Simulation summary

diamond cubic Si, N_Si–Pt_Si, charge 0, spin 1/2, about C1 symmetry, nucleus: Si with 1 Pt at 2.34 Å and 3 Si at 2.35 to 2.40 Å, 2.34 Å from the atom with the most spin | HSE06 (remark: this charge is never the stable one; the isotropic part lacks core polarization) | principal ²⁹Si hyperfine value (smallest in size) -33.3 MHz | principal ²⁹Si hyperfine value (middle in size) -35.3 MHz | principal ²⁹Si hyperfine value (largest in size) -55.0 MHz